Computed values

We ran r2SCAN+U shifted to the HSE06 gap on Ag3F7Mn (No. 8) and found that its refractive index n (λ = 589 nm) is 1.28.
We ran DFT-r2SCAN on AuCoCuLa2 (No. 63) and found that its ηQ(La) is 0.37 and its ηQ(Co) is 0.22.